Ni3VSe4 in P-43m | DFT-r2SCAN | volume per atom: 20.1 A^3/atom